crystal	system	functional	remark	outward kinetic energy of escaped selenium (estimated, 6.259 eV recoil) [eV]	outward kinetic energy of escaped selenium (estimated, 8.449 eV recoil) [eV]
WSe2 (monolayer)	recoil ejection of Se from the surface, outermost Se atom with 3 Se-W bonds to the surface, recoil along the outward surface normal, 1.51 nm² cell, 0 K	r²SCAN molecular dynamics	not checked against measurements	0.19	2.47